Computed values

non-crystalline Si0.62B0.26Mg0.12O0.55N0.8 | r2SCAN with HSE06's shift (remark: a learned potential made the glass) | calculated Tauc gap 4.760 eV | refractive index at 633 nm 1.820
non-crystalline SnO2-Ga2O3-ZnO (molar ratio 74:10.5:15.5) | r2SCAN+rVV10 (remark: a learned potential made the glass) | harmonic heat capacity (500 K) 0.472 J/(g K) | harmonic heat capacity (600 K) 0.488 J/(g K)
non-crystalline Ta2O5-Al2O3 (molar ratio 52:48) | r²SCAN (remark: a learned potential made the glass) | static dielectric constant 12.702
non-crystalline Al2O3-CaO (molar ratio 46:54) | r²SCAN (remark: a learned potential made the glass) | static dielectric constant 9.481